Calculated properties

| compound | symmetry | case | theory | remark | result |
|---|---|---|---|---|---|
| GeSi₂ | Imma, no. 74 | at 4.5 gigapascals | DFT-LDA | doubtful: the gap is so narrow that the bands may be inverted | reciprocal of the direction-averaged inverse hole effective mass 0.190 mₑ |
| ScBi₂GaO₆ (scandium bismuth gallium oxide) | R3, no. 146 | - | DFT (PBEsol) | doubtful | reciprocal of the direction-averaged inverse hole effective mass 4.342 mₑ |
| GeSiN₂O | P2₁, no. 4 | (001) biaxial strain, ε = +2.4% | DFT (PBEsol) | - | reciprocal of the direction-averaged inverse hole effective mass 4.698 mₑ; E(ε) − E(0) 11.34 meV/atom; direction-averaged in-plane stress σ_ip (positive for tension) 5.873 GPa |
| GeBiSbTe₄ | - | ultrathin sheet | DFT (r2SCAN) | - | reciprocal of the direction-averaged inverse hole effective mass 0.365 mₑ |
| HgBrI | P-4m2 | - | PBE+D3(BJ) | - | reciprocal of the direction-averaged inverse hole effective mass 0.504 mₑ |
| β-quartz SiO₂ | - | (112̄0) biaxial strain, ε = -1% | DFT (r2SCAN) | doubtful | reciprocal of the direction-averaged inverse hole effective mass 2.413 mₑ |
| 3R-CuInO₂ | - | - | vdW-DF-cx | doubtful | reciprocal of the direction-averaged inverse hole effective mass 3.207 mₑ |
| Pb₂TiSnO₆ (lead titanium tin oxide) | Pmm2, no. 25 | (001) biaxial strain, ε = +0.75% | DFT-LDA | - | reciprocal of the direction-averaged inverse hole effective mass 0.549 mₑ; E(ε) − E(0) 0.935 meV/atom; direction-averaged in-plane stress σ_ip (positive for tension) 1.603 GPa |